Simulation summary

Ba3SrSn4O12 (Pmm2) by PBEsol => ΔH_mix relative to SrSnO3 (Imma) and BaSnO3 (Imma) 8.409 meV atom⁻¹